Computed values

the gas-phase abstraction WO2Cl2 + CH3 → WO2Cl + CH3Cl was studied in ωB97M-V//ωB97X-D3(BJ), where its ratio of the Eckart tunneling-corrected to the uncorrected rate constant for the highest TS at 100 °C equals 1, its ratio of the Eckart tunneling-corrected to the uncorrected rate constant for the highest TS at 200 °C equals 1, its ratio of the Eckart tunneling-corrected to the uncorrected rate constant for the highest TS at 300 °C equals 1 and its ratio of the Eckart tunneling-corrected to the uncorrected rate constant for the highest TS at 400 °C equals 1.

the gas-phase reaction MoO2Br2 + cyclo[OSiH2OSiH2] → MoO2(OSiH2OSiH2Br)Br (second reactant: a molecular model of a siloxane ring of two Si; surface modeled: silica) was studied in ωB97M-V//ωB97X-D3(BJ), where its ratio of the Eckart tunneling-corrected to the uncorrected rate constant for the highest TS at 100 °C equals 1, its ratio of the Eckart tunneling-corrected to the uncorrected rate constant for the highest TS at 200 °C equals 1, its ratio of the Eckart tunneling-corrected to the uncorrected rate constant for the highest TS at 300 °C equals 1 and its ratio of the Eckart tunneling-corrected to the uncorrected rate constant for the highest TS at 400 °C equals 1.

the gas-phase reaction Mo(CO)5 + C6H5OH → MoH(OC6H5)(CO)5 (second reactant: a molecular model of a phenolic hydroxyl; surface modeled: an oxidised carbon mask, or a resist) was studied in ωB97M-V//ωB97X-D3(BJ), where its ratio of the Eckart tunneling-corrected to the uncorrected rate constant for the highest TS at 100 °C equals 2.5, its ratio of the Eckart tunneling-corrected to the uncorrected rate constant for the highest TS at 200 °C equals 1.7, its ratio of the Eckart tunneling-corrected to the uncorrected rate constant for the highest TS at 300 °C equals 1.5 and its ratio of the Eckart tunneling-corrected to the uncorrected rate constant for the highest TS at 400 °C equals 1.3.

Within ωB97M-V//ωB97X-D3(BJ), the exchange reaction WF₆(g) + SiH₂I₂(g) → WF₅I(g) + SiH₂FI(g) is found to have a ratio of the Eckart tunneling-corrected to the uncorrected rate constant for the highest TS at 100 °C of 1, a ratio of the Eckart tunneling-corrected to the uncorrected rate constant for the highest TS at 200 °C of 1, a ratio of the Eckart tunneling-corrected to the uncorrected rate constant for the highest TS at 300 °C of 1 and a ratio of the Eckart tunneling-corrected to the uncorrected rate constant for the highest TS at 400 °C of 1.

Within ωB97M-V//ωB97X-D3(BJ), the gas-phase reaction Ru(C2H5)Cp(CO)2 + C6H5OH → Ru(OC6H5)(C2H5)(CO)2 + CpH (second reactant: a molecular model of a phenolic hydroxyl; surface modeled: an oxidised carbon mask, or a resist) is found to have a ratio of the Eckart tunneling-corrected to the uncorrected rate constant for the highest TS at 100 °C of 1, a ratio of the Eckart tunneling-corrected to the uncorrected rate constant for the highest TS at 200 °C of 1, a ratio of the Eckart tunneling-corrected to the uncorrected rate constant for the highest TS at 300 °C of 1 and a ratio of the Eckart tunneling-corrected to the uncorrected rate constant for the highest TS at 400 °C of 1.

the gas-phase reaction RuO4 + Si(OH)2(OSiH3)2 → RuO3(OSi(OH)(OSiH3)2)(OH) (second reactant: a molecular model of a geminal silanol; surface modeled: silica) was studied in ωB97M-V//ωB97X-D3(BJ), where its ratio of the Eckart tunneling-corrected to the uncorrected rate constant for the highest TS at 100 °C equals 1.7, its ratio of the Eckart tunneling-corrected to the uncorrected rate constant for the highest TS at 200 °C equals 1.4, its ratio of the Eckart tunneling-corrected to the uncorrected rate constant for the highest TS at 300 °C equals 1.3 and its ratio of the Eckart tunneling-corrected to the uncorrected rate constant for the highest TS at 400 °C equals 1.2.

Within ωB97M-V//ωB97X-D3(BJ), the gas-phase ligand exchange Ni(CH2CHCH2)2 + Si2H6 → NiH(CH2CHCH2) + CH2CHCH2SiH2SiH3 is found to have a ratio of the Eckart tunneling-corrected to the uncorrected rate constant for the highest TS at 100 °C of 1, a ratio of the Eckart tunneling-corrected to the uncorrected rate constant for the highest TS at 200 °C of 1, a ratio of the Eckart tunneling-corrected to the uncorrected rate constant for the highest TS at 300 °C of 1 and a ratio of the Eckart tunneling-corrected to the uncorrected rate constant for the highest TS at 400 °C of 1.

the gas-phase protolysis IrCp(CO)2 + HI → IrI(CO)2 + CpH was studied in ωB97M-V//ωB97X-D3(BJ), where its ratio of the Eckart tunneling-corrected to the uncorrected rate constant for the highest TS at 100 °C equals 2.4, its ratio of the Eckart tunneling-corrected to the uncorrected rate constant for the highest TS at 200 °C equals 1.7, its ratio of the Eckart tunneling-corrected to the uncorrected rate constant for the highest TS at 300 °C equals 1.4 and its ratio of the Eckart tunneling-corrected to the uncorrected rate constant for the highest TS at 400 °C equals 1.3.

Within ωB97M-V//ωB97X-D3(BJ), the gas-phase reaction HfI4 + HOSiH2OSiH2OH → Hf(OSiH2OSiH2OH)I3 + HI (second reactant: a molecular model of a pair of neighbouring silanols; surface modeled: silica) (remark: another of the model's groups binds in the highest saddle, which may lie too low) is found to have a ratio of the Eckart tunneling-corrected to the uncorrected rate constant for the highest TS at 100 °C of 1, a ratio of the Eckart tunneling-corrected to the uncorrected rate constant for the highest TS at 200 °C of 1, a ratio of the Eckart tunneling-corrected to the uncorrected rate constant for the highest TS at 300 °C of 1 and a ratio of the Eckart tunneling-corrected to the uncorrected rate constant for the highest TS at 400 °C of 1.

Within ωB97M-V//ωB97X-D3(BJ), H + GaF₃ → HF + GaF₂ (abstraction, gas phase) is found to have a ratio of the Eckart tunneling-corrected to the uncorrected rate constant for the highest TS at 100 °C of 1.6, a ratio of the Eckart tunneling-corrected to the uncorrected rate constant for the highest TS at 200 °C of 1.3, a ratio of the Eckart tunneling-corrected to the uncorrected rate constant for the highest TS at 300 °C of 1.2 and a ratio of the Eckart tunneling-corrected to the uncorrected rate constant for the highest TS at 400 °C of 1.2.

Within ωB97M-V//ωB97X-D3(BJ), the gas-phase ligand exchange IrCp(CO)2 + AlH3 → IrH(CO)2 + AlH2Cp is found to have a ratio of the Eckart tunneling-corrected to the uncorrected rate constant for the highest TS at 100 °C of 1, a ratio of the Eckart tunneling-corrected to the uncorrected rate constant for the highest TS at 200 °C of 1, a ratio of the Eckart tunneling-corrected to the uncorrected rate constant for the highest TS at 300 °C of 1 and a ratio of the Eckart tunneling-corrected to the uncorrected rate constant for the highest TS at 400 °C of 1.

Within ωB97M-V//ωB97X-D3(BJ), the gas-phase reaction WO₂Cl₂ + HCOOH → WO₂(HCOO)Cl + HCl is found to have a ratio of the Eckart tunneling-corrected to the uncorrected rate constant for the highest TS at 100 °C of 1, a ratio of the Eckart tunneling-corrected to the uncorrected rate constant for the highest TS at 200 °C of 1, a ratio of the Eckart tunneling-corrected to the uncorrected rate constant for the highest TS at 300 °C of 1 and a ratio of the Eckart tunneling-corrected to the uncorrected rate constant for the highest TS at 400 °C of 1.

Within ωB97M-V//ωB97X-D3(BJ) (ωB97X-V for some structures), the gas-phase reaction MoOF4 + cyclo[CH2SiH2CH2SiH2] → MoO(CH2SiH2CH2SiH2F)F3 (second reactant: a molecular model of a carbosilane ring of two Si; surface modeled: a low-k organosilicate) is found to have a ratio of the Eckart tunneling-corrected to the uncorrected rate constant for the highest TS at 100 °C of 1, a ratio of the Eckart tunneling-corrected to the uncorrected rate constant for the highest TS at 200 °C of 1, a ratio of the Eckart tunneling-corrected to the uncorrected rate constant for the highest TS at 300 °C of 1 and a ratio of the Eckart tunneling-corrected to the uncorrected rate constant for the highest TS at 400 °C of 1.

Within ωB97M-V//ωB97X-D3(BJ) (ωB97X-V for some structures), the formation of RuH(C₆H₆)(OH) from Ru(C₆H₆) and H₂O by gas-phase oxidative addition is found to have an Eckart κ(T) at T = 100 °C for the highest TS of the reaction on the singlet surface of 2.5, an Eckart κ(T) at T = 200 °C for the highest TS of the reaction on the singlet surface of 1.7, an Eckart κ(T) at T = 300 °C for the highest TS of the reaction on the singlet surface of 1.5 and an Eckart κ(T) at T = 400 °C for the highest TS of the reaction on the singlet surface of 1.3.

the gas-phase protolysis CoCp2 + HCl → CoCpCl + CpH was studied in ωB97M-V//ωB97X-D3(BJ), where its Eckart tunneling factor at the highest transition state (100 °C, doublet path) equals 1, its Eckart tunneling factor at the highest transition state (200 °C, doublet path) equals 1, its Eckart tunneling factor at the highest transition state (300 °C, doublet path) equals 1 and its Eckart tunneling factor at the highest transition state (400 °C, doublet path) equals 1.

Within ωB97M-V//ωB97X-D3(BJ), the gas-phase protolysis Ga(CH3)3 + N2H4 → Ga(NH2NH)(CH3)2 + CH4 is found to have a ratio of the Eckart tunneling-corrected to the uncorrected rate constant for the highest TS at 100 °C of 6.8, a ratio of the Eckart tunneling-corrected to the uncorrected rate constant for the highest TS at 200 °C of 2.9, a ratio of the Eckart tunneling-corrected to the uncorrected rate constant for the highest TS at 300 °C of 2 and a ratio of the Eckart tunneling-corrected to the uncorrected rate constant for the highest TS at 400 °C of 1.6.

the gas-phase ligand exchange TiCl4 + SiH(CH3)3 → TiHCl3 + SiCl(CH3)3 was studied in ωB97M-V//ωB97X-D3(BJ), where its ratio of the Eckart tunneling-corrected to the uncorrected rate constant for the highest TS at 100 °C equals 1, its ratio of the Eckart tunneling-corrected to the uncorrected rate constant for the highest TS at 200 °C equals 1, its ratio of the Eckart tunneling-corrected to the uncorrected rate constant for the highest TS at 300 °C equals 1 and its ratio of the Eckart tunneling-corrected to the uncorrected rate constant for the highest TS at 400 °C equals 1.

the homogeneous gas reaction MoO₂F₂ + HCHO → Mo(HCOO)(OH)F₂ (addition route) was studied in ωB97M-V//ωB97X-D3(BJ), where its Eckart κ(T) at T = 100 °C for the highest TS of the reaction on the singlet surface equals 19, its Eckart κ(T) at T = 200 °C for the highest TS of the reaction on the singlet surface equals 4.1, its Eckart κ(T) at T = 300 °C for the highest TS of the reaction on the singlet surface equals 2.4 and its Eckart κ(T) at T = 400 °C for the highest TS of the reaction on the singlet surface equals 1.8.

Within ωB97M-V//ωB97X-D3(BJ), the gas-phase abstraction WOF4 + H → WOF3 + HF is found to have a ratio of the Eckart tunneling-corrected to the uncorrected rate constant for the highest TS at 100 °C of 240, a ratio of the Eckart tunneling-corrected to the uncorrected rate constant for the highest TS at 200 °C of 18, a ratio of the Eckart tunneling-corrected to the uncorrected rate constant for the highest TS at 300 °C of 5.9 and a ratio of the Eckart tunneling-corrected to the uncorrected rate constant for the highest TS at 400 °C of 3.4.

the gas-phase silylation Ni(CH2CHCH2)Cp + SiH4 → Ni(SiH3)Cp + CH3CHCH2 was studied in ωB97M-V//ωB97X-D3(BJ), where its Eckart κ(T) at T = 100 °C for the highest TS of the reaction on the singlet surface equals 1.5, its Eckart κ(T) at T = 200 °C for the highest TS of the reaction on the singlet surface equals 1.3, its Eckart κ(T) at T = 300 °C for the highest TS of the reaction on the singlet surface equals 1.2 and its Eckart κ(T) at T = 400 °C for the highest TS of the reaction on the singlet surface equals 1.1.

Within ωB97M-V//ωB97X-D3(BJ), the gas-phase reaction of TaF₅ with (CH₃)₂NNH₂ to form Ta(CH₃N(CH₃)NH)F₄ by proton transfer and HF elimination is found to have a ratio of the Eckart tunneling-corrected to the uncorrected rate constant for the highest TS at 100 °C of 1, a ratio of the Eckart tunneling-corrected to the uncorrected rate constant for the highest TS at 200 °C of 1, a ratio of the Eckart tunneling-corrected to the uncorrected rate constant for the highest TS at 300 °C of 1 and a ratio of the Eckart tunneling-corrected to the uncorrected rate constant for the highest TS at 400 °C of 1.

Within ωB97M-V//ωB97X-D3(BJ) (ωB97X-V for some structures), the gas-phase reaction RuO4 + Si(NH2)(OSiH3)3 → RuO3(OSi(OSiH3)3)(NH2) (second reactant: a molecular model of an amino group on oxide; surface modeled: silicon oxynitride) is found to have a ratio of the Eckart tunneling-corrected to the uncorrected rate constant for the highest TS at 100 °C of 1, a ratio of the Eckart tunneling-corrected to the uncorrected rate constant for the highest TS at 200 °C of 1, a ratio of the Eckart tunneling-corrected to the uncorrected rate constant for the highest TS at 300 °C of 1 and a ratio of the Eckart tunneling-corrected to the uncorrected rate constant for the highest TS at 400 °C of 1.

the gas-phase reaction MoO2Br2 + Si(OCH3)(OSiH3)3 → MoO2(OSi(OSiH3)3)Br + CH3Br (second reactant: a molecular model of a methoxy group; surface modeled: silica) was studied in ωB97M-V//ωB97X-D3(BJ), where its ratio of the Eckart tunneling-corrected to the uncorrected rate constant for the highest TS at 100 °C equals 1.2, its ratio of the Eckart tunneling-corrected to the uncorrected rate constant for the highest TS at 200 °C equals 1.1, its ratio of the Eckart tunneling-corrected to the uncorrected rate constant for the highest TS at 300 °C equals 1.1 and its ratio of the Eckart tunneling-corrected to the uncorrected rate constant for the highest TS at 400 °C equals 1.1.

Within ωB97M-V//ωB97X-D3(BJ), the gas-phase reaction of Ni(dmap)2 with atomic hydrogen to give Ni(CH₃N(CH₃)CH₂C(CH₃)O)(dmap) and H₂ (dmap: 1-dimethylamino-2-propoxide) is found to have a ratio of the Eckart tunneling-corrected to the uncorrected rate constant for the highest TS at 100 °C of 1.1, a ratio of the Eckart tunneling-corrected to the uncorrected rate constant for the highest TS at 200 °C of 1.1, a ratio of the Eckart tunneling-corrected to the uncorrected rate constant for the highest TS at 300 °C of 1 and a ratio of the Eckart tunneling-corrected to the uncorrected rate constant for the highest TS at 400 °C of 1.